Computed values

an optimally tuned hybrid with spin-orbit coupling predicts that Cu2InAlSeS3 (P1) has a theoretical band gap of 2.18 eV. HSE06 predicts that Bi₇WSi₈O₂₈ (P1) has a theoretical band gap of 2.06 eV. r²SCAN gives In₂TeS₅ (P1) a theoretical band gap of 2.06 eV. HSE06 predicts that Cs2TaNiSe4 (C2/c) has a theoretical band gap of 2.44 eV. r²SCAN+D4 predicts that LaSbS₃ (P2₁/c) has a theoretical band gap of 1.87 eV. HSE06 predicts that Sb₂F₇ (P2₁/m) has a theoretical band gap of 5.52 eV. r²SCAN predicts that MnPt₈ (I4/mmm) has a theoretical band gap of 0.00 eV. HSE06 with spin-orbit coupling gives Zr2Ni2GaSb (I-42d) a theoretical band gap of 0.71 eV. HSE06+D3 gives BiInO₄ (Cmmm) a theoretical band gap of 1.10 eV. HSE06 gives AgCu₂SbS₄ (I4̄2m) a theoretical band gap of 0.71 eV. In the lab, ZnSe (P63mc) shows a band gap of 2.8 eV (wurtzite). r²SCAN predicts that wurtzite ZnSe (P63mc) has a theoretical band gap of 1.90 eV. G0W0 with spin-orbit coupling predicts that Be₂Ge₂AsP₃ (C2) has a theoretical band gap of 1.66 eV.